When a Si atom (bonded to 3 O at 1.62 to 1.64 Å and 1 Si at 2.43 Å; 5.8 Å from the defect's centre; 1.4 Å into the amorphous SiO2 from the interface) at a regular Si-Si bond with added H (charge +1; 1.1 Å into the Si from the interface) in a stack of Si(001) with an overlayer of SiO2 (model 3) is calculated with PBEsol ΔSCF on HSE06 geometries (remark: atoms' shifts narrowly missed their lab check; one small model of the interface; the named bond stays whole, and another breaks; the frozen core made Si's shifts 12% too large in test molecules), the ΔBE (Si 2p, same atom, with defect minus without) is 0.16 eV, the Si 2p initial-state shift referenced to the same atom without the defect is 0.21 eV and the final-state (screening) contribution to the Si 2p binding energy shift relative to the same atom in the defect-free structure is -0.05 eV.